Crystal	Space group	System	Theory	Remark	Result
H3PO4-mediated Si–O bond hydrolysis in Si(OH)3–OSiH3 (SiO2 cluster model) in water	-	3 added explicit waters, c(etchant) = 1 mol/L, along the associative path	LC-ωPBE-D3(BJ)/SMD//B3LYP-D4	this method missed its lab check	Gibbs energy ΔG of the post-reactive complex relative to the reactants at infinite separation (25 °C) 19.9 kJ mol⁻¹
reactant complex (RC) for SiCl3(CH2CH2CH3) + HOSiH2OSiH2OH → SiCl2(CH2CH2CH3)(OSiH2OSiH2OH) + HCl in the gas phase	-	singlet; second reactant: a molecular model of a pair of neighbouring silanols; surface modeled: silica	ωB97X-D3(BJ)	-	r_H–Cl (bond formed during the reaction) 2.62 angstrom; Mayer bond order of the H–Cl bond formed in the reaction 0.04
amorphous SiO2 surface with an OH density of 4.1 nm⁻²	-	reaction W(CO)6 → W(CO)5* + CO, in-plane cell area 1.45 nm², pressure of the gas 10 Pa	transition-state theory on rev-vdW-DF2//r2SCAN+rVV10	this method missed its lab check on sticking probabilities; one patch of a glass that a learned potential made; the slab has a lower form	log10(r_net / s⁻¹) per site at 150 °C, competing reactions neglected -9.9; log10(r_net / s⁻¹) per site at 250 °C, competing reactions neglected -8.1; log10(r_net / s⁻¹) per site at 350 °C, competing reactions neglected -6.9; log10(r_net / s⁻¹) per site at 450 °C, competing reactions neglected -6.0
Al3Sc	Pm-3m	L1_2 structure, uniaxial tension along [110], all other stress components relaxed	r²SCAN	this method missed its lab check	ideal tensile strength σ_ideal at the first Cauchy stress maximum 11.2 GPa; ratio of theoretical strength to Young's modulus (σth/E) 0.056
α-quartz GeO2	P3121	F on O's site next to interstitial H, in its lowest form at each charge	r²SCAN	the pair may not be bound; not checked against measurements	(2+/0) transition level above the valence band 2.53 eV; pressure dependence of the (+2/0) level above EV, d(ET − EV)/dP 54 meV/GPa; d(EC − ET)/dp, +2/0 level -12 meV/GPa
bare TiN(100)	-	C atom (bonded to 3 C) of intact adsorbed Pt(MeCp)Me3, coverage 0.86 per nm²	r2SCAN+rVV10	partly dissociated, with a bond stretched by over 18%	lower end of the C–C bond-length range 1.37 angstrom; upper end of the C–C bond-length range 1.49 angstrom; vertical distance above the highest heavy atom of the adsorbate-free surface 2.6 angstrom
bare α-Al2O3(0001)	-	Si atom (in Cl3Si; bonded to 3 Cl, and to O of the surface) of reacted SiCl4 (split into Cl3Si (on Al and O) and Cl (on Al)), coverage 0.73 per nm²	HSE06 ΔSCF on r2SCAN+rVV10 geometries	not checked against measurements; other products may be lower	Si 2p3/2 binding energy shift relative to Si bonded to 4 Cl in gas-phase SiCl4 -1.31 eV
aqueous cleavage of the B-O bond of [B(OH)F2-OSiH3]⁻ (a cluster model of borosilicate glass) by water (helped by H3PO4)	-	1 M etchant, +3 explicit H2O, dissociative route	LC-ωPBE-D3(BJ)/SMD//B3LYP-D4	this method missed its lab check; no saddle was found, so a constrained structure stands in for it; in ωB97M-V/SMD it lies below a neighboring minimum, so is no barrier from that side	G_rel(TS2) at 25 °C (B–O bond making, isolated reactants = 0) 59.7 kJ mol⁻¹